Computed values

We ran ωB97M-V//ωB97X-D3(BJ) on the vapor-phase conversion of HfH(CH$_{3}$O)$_{3}$ and AlH$_{3}$ into HfH$_{2}$(CH$_{3}$O)$_{2}$ and AlH$_{2}$(CH$_{3}$O) by exchange of ligands (remark: not checked against measurements; the saddle lies below the separated products) and found that its activation enthalpy at 298 K relative to the separated reactants on the singlet surface is -49.2 kJ mol⁻¹.
We ran CCSD(T)//ωB97X-D3(BJ) on the gas-phase ligand-exchange route leading from CrO$_{2}$Cl$_{2}$ + SiH$_{3}$N(CH$_{3}$)$_{2}$ to CrO$_{2}$(N(CH$_{3}$)$_{2}$)Cl + SiH$_{3}$Cl (remark: not checked against measurements; its basis overbinds saddles with such heavy atoms, so the barrier is probably too low) and found that its activation enthalpy at 298 K relative to the separated reactants on the singlet surface is 9.6 kJ mol⁻¹.
We ran ωB97M-V//ωB97X-D3(BJ) on the gas-phase reaction HfCp2Cl2 + SiH(OSiH3)3 → HfHCpCl2 + Si(OSiH3)3(cyclo[CHCHCHCHCH]) (second reactant: a molecular model of a hydride; surface modeled: silica) (remark: not checked against measurements) and found that its activation enthalpy at 298 K relative to the separated reactants on the singlet surface is 159.8 kJ mol⁻¹.
We ran ωB97M-V//ωB97X-D3(BJ) on the gas-phase protolysis Ni(Me-amd)2 + N2H4 → Ni(Me-amd)(NH2NH) + HMe-amd (HMe-amd: N,N'-dimethylacetamidine, Me-amd: N,N'-dimethylacetamidinate) (remark: this method missed its lab check on activation energies; the saddle lies below the separated products) and found that its activation enthalpy at 298 K relative to the separated reactants on the singlet surface is -31.0 kJ mol⁻¹.
When the gas-phase protolysis Co(Me-amd)2 + N2H4 → Co(Me-amd)(NH2NH) + HMe-amd (HMe-amd: N,N'-dimethylacetamidine, Me-amd: N,N'-dimethylacetamidinate) is calculated with PBE0-D3(BJ)//ωB97X-D3(BJ) (remark: the same calculation in ωB97M-V missed its lab check on activation energies; the saddle lies below the separated products), the ΔH$_{act}$ at 298 K (quartet PES, separated reactants as zero) is -40.8 kJ mol⁻¹.
When the gas-phase reaction MoCp2 + B(OH)(OSiH3)2 → MoH(OB(OSiH3)2)Cp2 (second reactant: a molecular model of boron's hydroxyl; surface modeled: silica) is calculated with PW6B95-D3(BJ)//ωB97X-D3(BJ) (remark: not checked against measurements), the activation enthalpy at 298 K relative to the separated reactants on the singlet surface is 29.1 kJ mol⁻¹.
We ran ωB97M-V//ωB97X-D3(BJ) on the gas-phase oxidative addition WCp2 + Cl2 → WCp2Cl2 (remark: this method missed its lab check on activation energies; spin-contaminated; strong spin-orbit coupling is left out) and found that its activation enthalpy at 298 K relative to the separated reactants on the singlet surface is 7.8 kJ mol⁻¹.
When the gas-phase reaction Mo(cyclo[CH2CHCHCHCHCHCH])(CO)2 + Si(CH3)(OSiH3)3 → Mo(cyclo[CH2CHCHCHCHCHCH])(Si(OSiH3)3)(CH3)(CO)2 (second reactant: a molecular model of a methyl; surface modeled: a low-k organosilicate) is calculated with PW6B95-D3(BJ)//ωB97X-D3(BJ) (remark: not checked against measurements), the activation enthalpy at 298 K relative to the separated reactants on the singlet surface is 3.6 kJ mol⁻¹.
When the gas-phase protolysis Pt(CH3)3Cp + PH3 → Pt(CH3)2(PH2)Cp + CH4 is calculated with ωB97M-V//ωB97X-D3(BJ) (remark: this method missed its lab check on activation energies), the activation enthalpy at 298 K relative to the separated reactants on the singlet surface is 175.8 kJ mol⁻¹.
We ran PBE0-D3(BJ)//ωB97X-D3(BJ) on the gas-phase oxidative addition Rh(C$_{2}$H$_{4}$)$_{2}$(acac) + CH$_{3}$CH$_{2}$I -> Rh(C$_{2}$H$_{4}$)$_{2}$(C$_{2}$H$_{5}$)(acac)I (acac = acetylacetonate) (acac: acetylacetonate) (remark: the same calculation in ωB97M-V missed its lab check on activation energies; backside and radical paths weren't searched) and found that its activation enthalpy at 298 K relative to the separated reactants on the singlet surface is 135.7 kJ mol⁻¹.
When the gas-phase protolysis Ta(CH3)(OH)2Cl2 + H2O → Ta(OH)3Cl2 + CH4 is calculated with PBE0-D3(BJ)//ωB97X-D3(BJ) (remark: the same calculation in ωB97M-V missed its lab check on activation energies), the activation enthalpy at 298 K relative to the separated reactants on the singlet surface is 12.1 kJ mol⁻¹.
When the vapor-phase conversion of ZrH$_{2}$Cl$_{2}$ and SiH$_{4}$ into ZrH$_{3}$Cl and SiH$_{3}$Cl by exchange of ligands is calculated with r2SCAN-D4//ωB97X-D3(BJ) (remark: not checked against measurements; the saddle lies below the separated products), the activation enthalpy at 298 K relative to the separated reactants on the singlet surface is 92.8 kJ mol⁻¹.
We ran PBE0-D3(BJ)//ωB97X-D3(BJ) on the gas-phase protolysis TiCpCl3 + HCOOH → Ti(HCOO)Cl3 + CpH (remark: the same calculation in ωB97M-V missed its lab check on activation energies) and found that its activation enthalpy at 298 K relative to the separated reactants on the singlet surface is 116.8 kJ mol⁻¹.
We ran PW6B95-D3(BJ)//ωB97X-D3(BJ) on the abstraction Ga(CH$_{3}$)$_{3}$(g) + CF$_{3}$(g) → Ga(CH$_{2}$)(CH$_{3}$)$_{2}$(g) + CHF$_{3}$(g) (remark: the same calculation in ωB97M-V missed its lab check on activation energies) and found that its doublet TS enthalpy relative to isolated reactants (T = 298 K) is 27.0 kJ mol⁻¹.
We ran PW6B95-D3(BJ)//ωB97X-D3(BJ) on gas-phase protolytic ligand exchange between NbI$_{5}$ and CH$_{3}$CH(CH$_{3}$)OH forming Nb(CH$_{3}$CH(CH$_{3}$)O)I4 and HI (remark: the same calculation in ωB97M-V missed its lab check on activation energies) and found that its activation enthalpy at 298 K relative to the separated reactants on the singlet surface is -1.5 kJ mol⁻¹.
When the vapor-phase conversion of MoHCl$_{3}$ and SiH$_{4}$ into MoH$_{2}$Cl$_{2}$ and SiH$_{3}$Cl by exchange of ligands is calculated with r2SCAN-D4//ωB97X-D3(BJ) (remark: not checked against measurements), the ΔH‡ (298 K, triplet path, vs. separated reactants) is 84.6 kJ mol⁻¹.
When the abstraction InCl$_{3}$(g) + GeH$_{3}$(g) → InCl$_{2}$(g) + GeH$_{3}$Cl(g) is calculated with r2SCAN-D4//ωB97X-D3(BJ) (remark: the same calculation in ωB97M-V missed its lab check on activation energies), the doublet TS enthalpy relative to isolated reactants (T = 298 K) is -20.3 kJ mol⁻¹.
When the gas-phase abstraction Ru(cod)(CO)3 + NH2 → Ru(cyclo[CH2CH2CHCHCH2CHCHCH])(CO)3 + NH3 (cod: 1,5-cyclooctadiene) is calculated with ωB97M-V//ωB97X-D3(BJ) (remark: this method missed its lab check on activation energies), the doublet TS enthalpy relative to isolated reactants (T = 298 K) is 13.4 kJ mol⁻¹.
We ran r2SCAN-D4//ωB97X-D3(BJ) on the silyl-transfer reaction RuOF$_{4}$ + SiHCl$_{3}$ → RuO(SiCl$_{3}$)F$_{3}$ + HF in the gas phase (remark: not checked against measurements) and found that its activation enthalpy at 298 K relative to the separated reactants on the singlet surface is 115.0 kJ mol⁻¹.
We ran PBE0-D3(BJ)//ωB97X-D3(BJ) on the gas-phase formation of SiHI$_{2}$N(CH$_{3}$)$_{2}$ and H$_{2}$ from SiH$_{2}$I$_{2}$ and HN(CH$_{3}$)$_{2}$ by protonolysis (remark: the same calculation in ωB97M-V missed its lab check on activation energies) and found that its activation enthalpy at 298 K relative to the separated reactants on the singlet surface is 97.6 kJ mol⁻¹.
We ran CCSD(T)//ωB97X-D3(BJ) on RhH(CO)$_{3}$ + Cl$_{2}$ → RhHCl$_{2}$(CO)$_{3}$ (gas phase, oxidative addition) (remark: the same calculation in ωB97M-V missed its lab check on activation energies; spin-contaminated; its basis overbinds saddles with such heavy atoms, so the barrier is probably too low) and found that its activation enthalpy at 298 K relative to the separated reactants on the singlet surface is 78.9 kJ mol⁻¹.
We ran CCSD(T)//ωB97X-D3(BJ) on the gas-phase formation of SiH$_{2}$IOCH$_{2}$CH$_{3}$ and HI from SiH$_{2}$I$_{2}$ and CH$_{3}$CH$_{2}$OH by protonolysis (remark: the same calculation in ωB97M-V missed its lab check on activation energies; its basis overbinds saddles with such heavy atoms, so the barrier is probably too low) and found that its activation enthalpy at 298 K relative to the separated reactants on the singlet surface is 20.1 kJ mol⁻¹.
We ran ωB97M-V//ωB97X-D3(BJ) on the vapor-phase conversion of MoO$_{2}$F$_{2}$ and SiH$_{2}$I$_{2}$ into MoO$_{2}$FI and SiH$_{2}$FI by exchange of ligands (remark: not checked against measurements) and found that its activation enthalpy at 298 K relative to the separated reactants on the singlet surface is 40.1 kJ mol⁻¹.
We ran r2SCAN-D4//ωB97X-D3(BJ) on the silyl-transfer reaction HfI$_{4}$ + Si$_{2}$Cl$_{6}$ → Hf(SiCl$_{3}$)I$_{3}$ + SiCl$_{3}$I in the gas phase (remark: not checked against measurements) and found that its activation enthalpy at 298 K relative to the separated reactants on the singlet surface is 202.6 kJ mol⁻¹.